## (0001) surface of β-Si3N4 bearing 6.0 NH2 and 6.0 NH per square nanometer, band of the rock of NH2 bonded to Si (the higher in wavenumber of 2 such; one mode per cell) at the reacting site after the step N-H* + HfCp(NMe2)3 → N-Hf(C5H5)(NMe2)2* + HNMe2, cell area 1.5 nm²
r²SCAN+rVV10 results
remark: not checked against measurements; the product may have lower forms
IIR per cell (E ⊥ surface): 2.3 km/mol

## hydroxylated (-111) face of monoclinic-phase HfO2 with singly coordinated OH at 2.3 nm⁻² and bridging OH at 2.3 nm⁻², band of the O-H stretch of hydrogen-bonded OH bonded to two Hf (2 modes per cell) at the reacting site before the step O-H* + SiH3(NSi2H6) → O-SiH3* + disilazane, cell area 1.3 nm²
rev-vdW-DF2 results
remark: not checked against measurements
IIR per cell (E ⊥ surface): 74 km/mol

## SiO2(101) (α-cristobalite, 4.9 single silanols/nm²), band of the Si-O stretch of OH bonded to Si (mixed with the bend of OH bonded to Si; motion of the slab's own bonds; the lower in wavenumber of 2 such; one mode per cell) at the reacting site before the step O-MoCl4* + SiH4 → O-MoHCl3* + SiH3Cl (earlier: MoCl5 binds at O-H and loses Cl as HCl), cell area 1.6 nm²
rev-vdW-DF2 results
remark: not checked against measurements
IIR per cell (E ⊥ surface): 11 km/mol

## bare a-InGaZnO4 (amorphous InGaZnO4) surface, band of the rock of CH3 bonded to Al (the higher in wavenumber of 2 such; one mode per cell) at the reacting site after the step AlMe2* → AlMe* + Me* (earlier: AlMe3 monomer dissociates at its bond to Me), cell area 1.2 nm²
r²SCAN+rVV10 results
remark: not checked against measurements; one small patch, and a learned potential made the glass; the product may have lower forms
IIR per cell (E ⊥ surface): 0.8 km/mol

## otherwise hydrogen-covered silicon (110) face, band of the bend of SiH bonded to three Si (the lower in wavenumber of 2 such; 2 modes per cell) at the reacting site after the step Ge2H6(g) → GeH3* + GeH3* (at two bonded surface atoms (bare Si and bare Ge)), cell area 1.3 nm²
rev-vdW-DF2 results
remark: not checked against measurements; the product may have lower forms
IIR per cell (E ⊥ surface): 1.0 km/mol

## (2×2)-O/Ru(0001), 0.25 ML in hcp hollow sites, band of the C-H stretch of CH3 bonded to N (the higher in wavenumber of 2 such; one mode per cell) at the reacting site after the step SiMe3(NMe2) → SiMe3* + NMe2*, cell area 1.0 nm²
r²SCAN+rVV10 results
remark: not checked against measurements; the product may have lower forms
IIR per cell (E ⊥ surface): 15 km/mol

## bare Ir(111) surface, band of the bend of CH bonded to two C and Co (the 6th highest in wavenumber of 6 such; 4 modes per cell) at the reacting site after the step CoCp(CO)2 → Co(C5H5)(CO)* + CO*, cell area 1.0 nm²
rev-vdW-DF2 results
remark: not checked against measurements; the product may have lower forms
IIR per cell (E ⊥ surface): 30 km/mol

## bare Cu(100) surface, band of the symmetric C-H stretch of CH3 bonded to N (2 modes per cell) at the reacting site after the step SiMe3(NMe2) → SiMe3* + NMe2*, cell area 1.0 nm²
rev-vdW-DF2 results
remark: not checked against measurements; the product may have lower forms
IIR per cell (E ⊥ surface): 4.2 km/mol